formula  system  functional  remark  change in adsorption energy relative to the clean surface (positive = weaker binding) [eV]
adsorbed CHOH on Ir(211) bearing 1.6 preadsorbed 1,1,1,5,5,5-hexafluoroacetylacetonate (hfac) groups per nm²  1.82 nm² cell, hfac: hexafluoroacetylacetonate  rev-vdW-DF2  this method missed its lab check on clean surfaces; the clean surface's cell may differ in width  -0.07